dissociation of adsorbed Cu(C2H4) into Cu* and C2H4* on Cu(111); harmonic transition-state theory on optB88-vdW//rev-vdW-DF2 (remark: the same calculation in rev-vdW-DF2 missed its lab check on barriers); log10 k_fwd (s⁻¹) at 200 °C: 5.8; log10 k_fwd (s⁻¹) at 300 °C: 7.1; log10 k_fwd (s⁻¹) at 400 °C: 8.1; log10 of the site-normalized backward rate constant in s⁻¹ at unit coverages, 300 °C: 12.4
Pt(PF3)4* decomposition to Pt(PF3)3* + PF3* on an Si-terminated PtSi(011) slab with axes labelled so that b < a < c; harmonic transition-state theory on RPBE//rev-vdW-DF2 (remark: DFT didn't follow the whole path; the reactant is unbound in this method, so this means little); log10 k_fwd (s⁻¹) at 200 °C: 0.3; log10 k_fwd (s⁻¹) at 300 °C: 2.4; log10 k_fwd (s⁻¹) at 400 °C: 3.9
the reaction RhF6* + SiH3* → RhF5* + SiH3F* on Si-terminated MnP-type RhSi(011) (axes b < a < c); harmonic transition-state theory on optB88-vdW//rev-vdW-DF2 (remark: the same calculation in rev-vdW-DF2 missed its lab check on barriers; only an estimate, as no saddle converged); log10(kf/s⁻¹) at 200 °C, per site at unit coverages: 4.7; log10(kf/s⁻¹) at 300 °C, per site at unit coverages: 6.1; log10(kf/s⁻¹) at 400 °C, per site at unit coverages: 7.1; log10 of the site-normalized backward rate constant in s⁻¹ at unit coverages, 300 °C: -9.0
CH3CH* dissociation to CH2CH* + H* on the (110) face of the γ phase of TiAl, Al-terminated; harmonic transition-state theory on optB88-vdW//rev-vdW-DF2 (remark: the same calculation in rev-vdW-DF2 missed its lab check on barriers); log10 k_fwd (s⁻¹) at 200 °C: 2.6; log10 k_fwd (s⁻¹) at 300 °C: 4.3; log10 k_fwd (s⁻¹) at 400 °C: 5.6; log10 of the site-normalized backward rate constant in s⁻¹ at unit coverages, 300 °C: 4.2
SiF2I(ads) → SiFI(ads) + F(ads) on Si-terminated C54-phase TiSi2(111); harmonic transition-state theory on r2SCAN+rVV10//rev-vdW-DF2 (remark: the same calculation in rev-vdW-DF2 missed its lab check on barriers); log10 k_fwd (s⁻¹) at 200 °C: 6.6; log10 k_fwd (s⁻¹) at 300 °C: 7.7; log10 k_fwd (s⁻¹) at 400 °C: 8.4; log10 of the site-normalized backward rate constant in s⁻¹ at unit coverages, 300 °C: 11.2
*BHF → *BH + *F over W(110); harmonic transition-state theory on rev-vdW-DF2 (remark: this method missed its lab check on barriers); log10 k_fwd (s⁻¹) at 200 °C: 1.0; log10 k_fwd (s⁻¹) at 300 °C: 2.9; log10 k_fwd (s⁻¹) at 400 °C: 4.3; log10 of the site-normalized backward rate constant in s⁻¹ at unit coverages, 300 °C: 3.9
reaction Co(Me-amd)2* → Co(CH3NC(CH3)NCH2)(Me-amd)* + H* on Co/Si-terminated CoSi(100), Me-amd: N,N'-dimethylacetamidinate; harmonic transition-state theory on rev-vdW-DF2 (remark: this method missed its lab check on barriers; the barrier may be too low, as DFT didn't follow the whole path); log10 k_fwd (s⁻¹) at 200 °C: 6.4; log10 k_fwd (s⁻¹) at 300 °C: 7.5; log10 k_fwd (s⁻¹) at 400 °C: 8.3; log10 of the site-normalized backward rate constant in s⁻¹ at unit coverages, 300 °C: 8.3; log10 of the reactive uptake coefficient per gas-surface collision at T = 300 °C: 0.0
the reaction Al(dmap)(CH3)2* → Al(CH3)2* + dmap* on Al-terminated θ-CuAl2(001), dmap: 1-dimethylamino-2-propoxide; harmonic transition-state theory on r2SCAN+rVV10//rev-vdW-DF2 (remark: the same calculation in rev-vdW-DF2 missed its lab check on barriers); log10 k_fwd (s⁻¹) at 200 °C: 3.8; log10 k_fwd (s⁻¹) at 300 °C: 5.2; log10 k_fwd (s⁻¹) at 400 °C: 6.3; log10 of the site-normalized backward rate constant in s⁻¹ at unit coverages, 300 °C: 5.6; log10 of the reactive uptake coefficient per gas-surface collision at T = 300 °C: 0.0
the reaction SiClI* → SiI* + Cl* on Ni/Si-terminated NiSi(111); harmonic transition-state theory on r2SCAN+rVV10//rev-vdW-DF2 (remark: the same calculation in rev-vdW-DF2 missed its lab check on barriers; the surface itself rearranges; a bond is so stretched that an adsorbate may be little more than its pieces; no saddle, as the path falls straight to the products; further bonds break past the saddle); log10 k_fwd (s⁻¹) at 200 °C: 9.6; log10 k_fwd (s⁻¹) at 300 °C: 10.0; log10 k_fwd (s⁻¹) at 400 °C: 10.4
Ni(CH2CHCH)(a) → Ni(a) + CH2CHCH(a) on the NiSi2(111) surface terminated by Si; harmonic transition-state theory on rev-vdW-DF2 (remark: this method missed its lab check on barriers; the saddle is mainly another motion than the bond's breaking); log10 k_fwd (s⁻¹) at 200 °C: 6.5; log10 k_fwd (s⁻¹) at 300 °C: 7.6; log10 k_fwd (s⁻¹) at 400 °C: 8.5; log10 of the site-normalized backward rate constant in s⁻¹ at unit coverages, 300 °C: 3.8
surface dissociation step CH3* + * → CH2* + H* on Al/Co-terminated CoAl(110); harmonic transition-state theory on optB88-vdW//rev-vdW-DF2 (remark: the same calculation in rev-vdW-DF2 missed its lab check on barriers); log10 k_fwd (s⁻¹) at 200 °C: 9.4; log10 k_fwd (s⁻¹) at 300 °C: 10.1; log10 k_fwd (s⁻¹) at 400 °C: 10.6; log10 of the site-normalized backward rate constant in s⁻¹ at unit coverages, 300 °C: 8.3
surface dissociation step HCHO* + * → HCO* + H* on N/Ti-terminated TiN(100); harmonic transition-state theory on RPBE//rev-vdW-DF2; log10 k_fwd (s⁻¹) at 200 °C: -0.3; log10 k_fwd (s⁻¹) at 300 °C: 2.1; log10 k_fwd (s⁻¹) at 400 °C: 3.7; log10 of the site-normalized backward rate constant in s⁻¹ at unit coverages, 300 °C: 11.2; log10 of the reactive uptake coefficient per gas-surface collision at T = 300 °C: -9.5
*Ru(CH2CHCHCH2) → *Ru(CH2CHCHCH) + *H over Ru(0001); harmonic transition-state theory on r2SCAN+rVV10//rev-vdW-DF2 (remark: the same calculation in rev-vdW-DF2 missed its lab check on barriers); log10 k_fwd (s⁻¹) at 200 °C: 10.4; log10 k_fwd (s⁻¹) at 300 °C: 10.8; log10 k_fwd (s⁻¹) at 400 °C: 11.2; log10 of the site-normalized backward rate constant in s⁻¹ at unit coverages, 300 °C: 7.2
surface dissociation step CH3CH2CH2C* + * → CH3CH2CHC* + H* on Al/Ir-terminated IrAl(110); harmonic transition-state theory on optB88-vdW//rev-vdW-DF2 (remark: the same calculation in rev-vdW-DF2 missed its lab check on barriers); log10 k_fwd (s⁻¹) at 200 °C: 6.2; log10 k_fwd (s⁻¹) at 300 °C: 7.3; log10 k_fwd (s⁻¹) at 400 °C: 8.1; log10 of the site-normalized backward rate constant in s⁻¹ at unit coverages, 300 °C: 4.6
the reaction Mo(N(CH3)2)3(NH)* → Mo(N(CH3)2)3N* + H* on Mo/N-terminated β-Mo2N(001); harmonic transition-state theory on rev-vdW-DF2 (remark: this method missed its lab check on barriers); log10 k_fwd (s⁻¹) at 200 °C: 4.8; log10 k_fwd (s⁻¹) at 300 °C: 6.3; log10 k_fwd (s⁻¹) at 400 °C: 7.4; log10 of the site-normalized backward rate constant in s⁻¹ at unit coverages, 300 °C: 3.1
the reaction Si(CH3)3(OC(CH3)(CHC(CH3)(O)))* → acac* + Si(CH3)3* on Mo(110), acac: acetylacetonate; harmonic transition-state theory on RPBE//rev-vdW-DF2 (remark: it probably has a faster way to split); log10 k_fwd (s⁻¹) at 200 °C: 3.1; log10 k_fwd (s⁻¹) at 300 °C: 4.6; log10 k_fwd (s⁻¹) at 400 °C: 5.7; log10 of the site-normalized backward rate constant in s⁻¹ at unit coverages, 300 °C: -1.3; log10 of the reactive uptake coefficient per gas-surface collision at T = 300 °C: -10.1
*Al(CH3)F2 → *Al(CH3)F + *F over Rh(111); harmonic transition-state theory on optB88-vdW//rev-vdW-DF2 (remark: the same calculation in rev-vdW-DF2 missed its lab check on barriers; the saddle has no imaginary mode on a rigid slab); log10 k_fwd (s⁻¹) at 200 °C: 1.0; log10 k_fwd (s⁻¹) at 300 °C: 3.2; log10 k_fwd (s⁻¹) at 400 °C: 4.7; log10 of the site-normalized backward rate constant in s⁻¹ at unit coverages, 300 °C: 10.9; log10 of the reactive uptake coefficient per gas-surface collision at T = 300 °C: -3.0
CH* dissociation to C* and H* on the Al/Ni termination of NiAl(110); harmonic transition-state theory on RPBE//rev-vdW-DF2; log10 k_fwd (s⁻¹) at 200 °C: 0.9; log10 k_fwd (s⁻¹) at 300 °C: 3.1; log10 k_fwd (s⁻¹) at 400 °C: 4.6; log10 of the site-normalized backward rate constant in s⁻¹ at unit coverages, 300 °C: 5.8
TaN(10-11) surface reaction Ta(NH)F4* → TaNF4* + H* (ε phase, N-terminated slab); harmonic transition-state theory on rev-vdW-DF2 (remark: this method missed its lab check on barriers); log10 k_fwd (s⁻¹) at 200 °C: 5.2; log10 k_fwd (s⁻¹) at 300 °C: 6.7; log10 k_fwd (s⁻¹) at 400 °C: 7.7; log10 of the site-normalized backward rate constant in s⁻¹ at unit coverages, 300 °C: -2.4
*CH2C → *CHC + *H over Ir(211); harmonic transition-state theory on optB88-vdW//rev-vdW-DF2 (remark: the same calculation in rev-vdW-DF2 missed its lab check on barriers); log10 k_fwd (s⁻¹) at 200 °C: 9.9; log10 k_fwd (s⁻¹) at 300 °C: 10.4; log10 k_fwd (s⁻¹) at 400 °C: 10.8; log10 of the site-normalized backward rate constant in s⁻¹ at unit coverages, 300 °C: 5.1
dissociation of adsorbed Al(C2H5)Br2 into Al(C2H5)Br* and Br* on Al-terminated Al3Ta(110); harmonic transition-state theory on r2SCAN+rVV10//rev-vdW-DF2 (remark: the same calculation in rev-vdW-DF2 missed its lab check on barriers; no saddle was found on the path); log10 k_fwd (s⁻¹) at 200 °C: 8.9; log10 k_fwd (s⁻¹) at 300 °C: 9.8; log10 k_fwd (s⁻¹) at 400 °C: 10.5; log10 of the reactive uptake coefficient per gas-surface collision at T = 300 °C: 0.0
cyclo[C(CH2CH3)CH2CH2CH2CH]* → cyclo[C(CH2CH3)CH2CH2CHCH]* + H* on the Si-terminated (111) surface of CoSi2; harmonic transition-state theory on r2SCAN+rVV10//rev-vdW-DF2 (remark: the same calculation in rev-vdW-DF2 missed its lab check on barriers); log10 k_fwd (s⁻¹) at 200 °C: 5.4; log10 k_fwd (s⁻¹) at 300 °C: 6.6; log10 k_fwd (s⁻¹) at 400 °C: 7.4; log10 of the site-normalized backward rate constant in s⁻¹ at unit coverages, 300 °C: 3.9; log10 of the reactive uptake coefficient per gas-surface collision at T = 300 °C: -4.0
the reaction MoO* → Mo* + O* on Si-terminated hexagonal MoSi2(10-11); harmonic transition-state theory on r2SCAN+rVV10//rev-vdW-DF2 (remark: the same calculation in rev-vdW-DF2 missed its lab check on barriers; the saddle has no imaginary mode on a rigid slab; the barrier may be far too high, as the path may not begin at the reactant's lowest pose); log10 k_fwd (s⁻¹) at 200 °C: 2.6; log10 k_fwd (s⁻¹) at 300 °C: 4.3; log10 k_fwd (s⁻¹) at 400 °C: 5.6; log10 of the site-normalized backward rate constant in s⁻¹ at unit coverages, 300 °C: 8.2
reaction AlH(N(CH3)2)2* → AlH(N(CH3)2)* + N(CH3)2* on Al/Sc-terminated Al3Sc(111); harmonic transition-state theory on optB88-vdW//rev-vdW-DF2 (remark: the same calculation in rev-vdW-DF2 missed its lab check on barriers); log10 k_fwd (s⁻¹) at 200 °C: 5.5; log10 k_fwd (s⁻¹) at 300 °C: 6.9; log10 k_fwd (s⁻¹) at 400 °C: 7.8; log10 of the site-normalized backward rate constant in s⁻¹ at unit coverages, 300 °C: 8.5; log10 of the reactive uptake coefficient per gas-surface collision at T = 300 °C: 0.0